{"compound": "Mg3H2Cl4(100) surface", "space_group": "I4/mmm", "system": "film thickness 7.3 Å", "method": "GGA-PBEsol", "geometric slab thickness excluding atomic radii [angstrom]": 7.527, "min. internuclear distance [angstrom]": 1.810}
{"compound": "α-GeTe", "space_group": "R3m", "system": "(11-20) surface, 4.2 Å film", "method": "HSEsol", "valence band maximum below the vacuum level [eV]": 4.70}